DFT results

r2SCAN predicts that Mg2Al [No. 63] has an electrons per atom (filled shells, Al 3p) of 3.2 and a band centre from the Fermi level (filled shells, Al 3p) of -2.94 eV.
r2SCAN predicts that Hf2Pt3Ag [No. 99] has a wavelength (dip in reflectance) of 650 nm and a reflectance (dip in reflectance) of 32 %.
r2SCAN predicts that V3Rh2Pt [No. 123] has a shear modulus of 108 GPa, a Young's modulus of 281 GPa, a Poisson ratio of 0.30, a density of 11.2 g/cm³, a hydrostatic bulk modulus of 232 GPa and a universal anisotropy index of 1.0.
r2SCAN+U+rVV10 predicts that LiIn2CrBr6 [No. 14] has a volume of 27 Å³ per atom.
r2SCAN gives Y2Au2Sn3 [No. 63] an electrons per atom (filled shells, Sn 5p) of 2.8 and a band centre from the Fermi level (filled shells, Sn 5p) of -2.91 eV.
r2SCAN gives Ca2Cu4SnAs3 [P-4m2] a unscreened plasma energy of free electrons of 4.18 eV, a least unscreened plasma energy over polarisations of 1.55 eV, a lowest plasmon of 14.55 eV, a sunlight absorbed by an opaque piece of 49 %, a daylight through a 10 nm film of 38 % and a width of hyperbolic range of 0.13 eV.
r2SCAN predicts that SrRuIrB2 [No. 119] has a bulk modulus of 102 GPa.
r2SCAN+U gives Fe2(CO3)3 [R3] a shear modulus of 29.3 GPa, a Young's modulus of 75.2 GPa, a Poisson ratio of 0.28, a density of 2.91 g/cm³, a hydrostatic bulk modulus of 58.1 GPa and a universal anisotropy index of 0.40.
r2SCAN predicts that Ag5Bi2O6 [No. 162] has a field gradient Vzz (Bi) of 5.75 ×10²¹ V/m², a field gradient's asymmetry (Bi) of 0.00, a quadrupole coupling size (Bi) of 58.7 MHz, a highest NQR line (Bi) of 9.78 MHz, a field gradient Vzz (O) of -2.74 ×10²¹ V/m² and a field gradient's asymmetry (O) of 0.78.
HSE06 gives KSmSe2 [R-3m] (remark: 4f levels left out) a calculated least direct gap of 3.37 eV.
r2SCAN gives Nb5Pd4As4 [I4/m] an absorption of a small sphere in water (400 to 700 nm) of 13 μm²/μm³ and an absorption of a small sphere in water (700 to 1350 nm) of 4.7 μm²/μm³.
r2SCAN+U gives Ag2FeAlO4 [No. 164] a mean Bader charge (Ag) of 0.52 e, a mean Bader charge (Fe) of 1.91 e, a mean Bader charge (Al) of 2.58 e and a mean Bader charge (O) of -1.39 e.
r2SCAN gives ScPt2Al4 [Pnma] a volume of 17 Å³ per atom.
r2SCAN+rVV10 shifted to the HSE06 gap predicts that CsKAu4P2 [I-4m2] has a refractive index at long wavelengths of 3.15, an electronic permittivity of 9.92, a refractive index at 589 nm of 3.45, a birefringence at long wavelengths of 0.414, a birefringence at 589 nm of 2.536 and an onset of direct absorption at 1 per μm of 1.25 eV.
HSE06 gives LiCrSi2O6 [No. 14] a calculated least direct gap of 5.31 eV.
r2SCAN+rVV10 gives BiInSe2 [No. 166] a calculated band gap of 0.0 eV.
r2SCAN gives PtCu2 [No. 141] a unscreened plasma energy of free electrons of 5.01 eV, a least unscreened plasma energy over polarisations of 4.13 eV, a plasmonic quality −ε1/ε2 at 633 nm of 0.61, a sunlight absorbed by an opaque piece of 31 %, a daylight through a 10 nm film of 23 % and a width of hyperbolic range of 0.00 eV.
r2SCAN+U predicts that MnTaVO6 [No. 163] has a mean Bader charge (Mn) of 1.68 e, a mean Bader charge (Ta) of 2.99 e, a mean Bader charge (V) of 2.37 e and a mean Bader charge (O) of -1.17 e.
r2SCAN predicts that Sc4Pd2In5 [No. 10] has a shear modulus of 38.4 GPa, a Young's modulus of 99.2 GPa, a Poisson ratio of 0.29, a density of 6.84 g/cm³, a hydrostatic bulk modulus of 78.0 GPa and a universal anisotropy index of 0.48.
r2SCAN+rVV10 predicts that K2NpPuBr8 [No. 2] has an effective density of valence states at 300 K of 7.2e+20 per cm³, a distance to the next valence band of its spin of 0.10 eV and a distance to the valence top of the other spin of 1.80 eV.
r2SCAN gives TiCuB [No. 63] an elastic constant (C11) of 310 GPa, an elastic constant (C12) of 114 GPa, an elastic constant (C13) of 139 GPa, an elastic constant (C22) of 364 GPa, an elastic constant (C23) of 81.5 GPa and an elastic constant (C33) of 403 GPa.
r2SCAN shifted to the HSE06 gap with spin–orbit coupling predicts that PbInBr3 [No. 11] has a refractive index at 589 nm (at 33° from c) of 2.50, a refractive index at 589 nm (at 39° from a) of 2.61 and a refractive index at 589 nm (along b) of 2.64.
r2SCAN gives Bi3O4F [No. 13] an energy above hull of 14 meV/atom, a cohesive energy of 3.90 eV/atom, a density of 8.15 g/cm³ and a formation energy with spin-orbit coupling of -1.356 eV/atom.
r2SCAN predicts that AgCuOS [No. 11] has a states at the Fermi level per eV per atom of its element (Ag 4d) of 0.22, a states at the Fermi level per eV per atom of its element (Cu 3d) of 0.55, a states at the Fermi level per eV per atom of its element (O 2p) of 0.45 and a states at the Fermi level per eV per atom of its element (S 3p) of 0.83.